elemental silicon-I, interstitial Nb atom, charge 0, spin 1/2, about C3v symmetry, nucleus: Si with 4 Si at 2.31 to 2.40 Å and 1 Nb at 2.52 Å, 2.52 Å from the atom with the most spin by DD-PBE0 on HSE06 geometries (remark: sensitive to the k-mesh; rough, as it's sensitive to the k-mesh; the isotropic part lacks core polarization) → isotropic hyperfine constant a(²⁹Si) 15.2 MHz, ²⁹Si dipolar hyperfine coupling T (A∥ = a$_{iso}$ + 2T) -1.24 MHz